Calculated properties

Task: estimate the DFT (PBE) result for ordered W$_{0.5}$Mo$_{0.5}$Te$_{2}$ (space group P$\bar{6}$m2, No. 187) (remark: doubtful).
Answer: reciprocal of the direction-averaged inverse hole effective mass 0.530 mₑ

Q: What does SCAN give for ordered Mg$_{0.25}$Zn$_{0.75}$O (space group Pmm2, No. 25) (+0.75% biaxial strain parallel to (001)) (remark: doubtful)?
A: The reciprocal of the direction-averaged inverse hole effective mass is 0.708 mₑ.

Task: estimate the GLLB-SC result for ordered W$_{0.25}$Mo$_{0.75}$S$_{1.5}$Se$_{0.5}$ (space group Pm, No. 6) (uniaxially strained by +1% along [010]).
Answer: reciprocal of the direction-averaged inverse hole effective mass 0.801 mₑ

Q: What does DFT (PBE) give for Cs4BiTaBr12 (space group P-3m1)?
A: The reciprocal of the direction-averaged inverse hole effective mass is 2.439 mₑ.

Task: estimate the DFT-LDA result for CGeSi$_{2}$ (space group I$\bar{4}$2d, No. 122).
Answer: reciprocal of the direction-averaged inverse hole effective mass 0.795 mₑ

Q: What does DFT (r2SCAN) give for Mg2Cd2ZnHgTe6 (space group C2) (+1% biaxial strain in the (100) plane, other dimensions held)?
A: The reciprocal of the direction-averaged inverse hole effective mass is 0.259 mₑ, the strain energy is 1.789 meV per atom and the mean in-plane stress σ$_{∥}$ (positive = tensile) is 0.835 GPa.

Task: estimate the DFT-LDA result for ordered ZnGe$_{0.5}$Si$_{0.5}$N$_{2}$ (space group Pc, No. 7) (uniaxially strained by -1.5% along [001]).
Answer: reciprocal of the direction-averaged inverse hole effective mass 1.083 mₑ

Task: estimate the DFT (PBEsol) result for GeSi2O6 (space group C222) (+1.2% biaxial strain in the (100) plane) (remark: doubtful).
Answer: reciprocal of the direction-averaged inverse hole effective mass 2.700 mₑ

Task: estimate the DFT (PBEsol) result for Al2TaBiO8 (space group P2) (remark: doubtful).
Answer: reciprocal of the direction-averaged inverse hole effective mass 2.413 mₑ

Q: What does DFT (PBEsol) give for BaPbS$_{2}$ (space group R$\bar{3}$m, No. 166) (uniaxially strained by -2% along [11$\bar{2}$0]) (remark: doubtful)?
A: The reciprocal of the direction-averaged inverse hole effective mass is 0.350 mₑ.

Q: What does DFT (PBE) give for Si5GeN8 (space group Pm) (+1% biaxial strain in the (001) plane)?
A: The reciprocal of the direction-averaged inverse hole effective mass is 1.074 mₑ and the mean in-plane stress σ$_{∥}$ (positive = tensile) is 4.209 GPa.

Q: What does DFT (r2SCAN) give for ordered Ba$_{0.5}$Sr$_{0.5}$ZrO$_{3}$ (space group Pmm2, No. 25) (uniaxially strained by -1.5% along [010], zero transverse strain) (remark: doubtful)?
A: The reciprocal of the direction-averaged inverse hole effective mass is 1.361 mₑ.

Q: What does DFT-LDA give for Br$_{4}$Si (space group P2$_{1}$/c, No. 14)?
A: The reciprocal of the direction-averaged inverse hole effective mass is 2.410 mₑ.

Task: estimate the DFT (PBEsol) result for Ba$_{2}$O$_{6}$SrTe (space group R$\bar{3}$, No. 148) (remark: doubtful).
Answer: reciprocal of the direction-averaged inverse hole effective mass 3.910 mₑ

Q: What does DFT (r2SCAN) give for ordered Zn$_{0.5}$Cd$_{0.5}$Ga$_{2}$Se$_{4}$ (space group C2, No. 5) (at the lattice parameters of ZnCdAl$_{4}$Se$_{8}$)?
A: The reciprocal of the direction-averaged inverse hole effective mass is 0.370 mₑ.

Task: estimate the DFT-LDA result for ordered Sn$_{0.5}$Si$_{0.5}$O$_{2}$ (space group C2, No. 5).
Answer: reciprocal of the direction-averaged inverse hole effective mass 3.869 mₑ

Q: What does GLLB-SC give for ordered In$_{0.125}$Ga$_{0.625}$Al$_{0.25}$N (space group I$\bar{4}$m2, No. 119) (+0.5% biaxial strain parallel to (001))?
A: The reciprocal of the direction-averaged inverse hole effective mass is 0.543 mₑ.

Task: estimate the DFT (PBEsol) result for BiFTe (space group P6$_{3}$mc, No. 186).
Answer: reciprocal of the direction-averaged inverse hole effective mass 0.404 mₑ

Q: What does DFT (PBE) give for Ba$_{2}$BiO$_{6}$Ta (space group Pmm2, No. 25) (remark: doubtful)?
A: The reciprocal of the direction-averaged inverse hole effective mass is 1.125 mₑ.

Q: What does DFT (PBE) give for KInTe2 (space group I4/mcm) (+3% biaxial strain in the (110) plane)?
A: The reciprocal of the direction-averaged inverse hole effective mass is 0.672 mₑ, the strain energy is 7.182 meV per atom and the mean in-plane stress σ$_{∥}$ (positive = tensile) is 1.022 GPa.

Q: What does vdW-DF-cx give for ordered Ge$_{0.5}$Si$_{0.5}$O$_{2}$ (space group P321, No. 150) (under 3 GPa)?
A: The reciprocal of the direction-averaged inverse hole effective mass is 2.027 mₑ.

Q: What does PBE+D3(BJ) give for HfSSe (space group P3m1, No. 156)?
A: The reciprocal of the direction-averaged inverse hole effective mass is 0.290 mₑ.

Task: estimate the DFT (PBE) result for ordered Mg$_{0.25}$Cd$_{0.125}$Zn$_{0.625}$Se (space group R3m, No. 160) (-2% biaxial strain parallel to (0001)).
Answer: reciprocal of the direction-averaged inverse hole effective mass 0.430 mₑ, strain energy 6.772 meV per atom and mean in-plane stress σ$_{∥}$ (positive = tensile) -2.113 GPa

Task: estimate the DFT (PBE) result for Al$_{2}$LaLuO$_{6}$ (space group R3, No. 146) (+0.5% biaxial strain parallel to (0001)) (remark: doubtful).
Answer: reciprocal of the direction-averaged inverse hole effective mass 0.982 mₑ

Q: What does BLYP give for layered LiCoO2 (space group R-3m) ((11-20)-plane biaxial strain: -1.5%) (remark: doubtful)?
A: The reciprocal of the direction-averaged inverse hole effective mass is 4.195 mₑ.

Task: estimate the PBE+D3 result for Mg3ZnSe4 (space group Cmmm) (remark: doubtful).
Answer: reciprocal of the direction-averaged inverse hole effective mass 0.580 mₑ

Task: estimate the TPSS result for ordered Si$_{0.5}$Ge$_{2.5}$N$_{4}$ (space group Pm, No. 6) (remark: doubtful).
Answer: reciprocal of the direction-averaged inverse hole effective mass 6.586 mₑ

Task: estimate the PBE+D3(BJ) result for CdO$_{2}$Sn (space group P2$_{1}$/m, No. 11).
Answer: reciprocal of the direction-averaged inverse hole effective mass 0.892 mₑ

Q: What does DFT-LDA give for ordered W$_{0.25}$Mo$_{0.75}$Se$_{3}$ (space group Pm, No. 6)?
A: The reciprocal of the direction-averaged inverse hole effective mass is 0.422 mₑ.

Q: What does DFT (r2SCAN) give for O$_{6}$Pb$_{2}$SnTi (space group P4mm, No. 99)?
A: The reciprocal of the direction-averaged inverse hole effective mass is 0.705 mₑ.

Q: What does DFT (PBEsol) give for spinel LiNbO$_{4}$Zn (uniaxially strained by +1.6% along [001], zero transverse strain)?
A: The reciprocal of the direction-averaged inverse hole effective mass is 2.507 mₑ, the strain energy is 1.050 meV per atom and the tension-positive uniaxial stress is 2.456 GPa.

Q: What does DFT (PBEsol) give for ordered ZnS$_{0.5}$Se$_{0.5}$ (space group P3m1, No. 156) (uniaxially strained by +0.5% along [0001])?
A: The reciprocal of the direction-averaged inverse hole effective mass is 0.335 mₑ, the strain energy is 0.149 meV per atom and the tension-positive uniaxial stress is 0.568 GPa.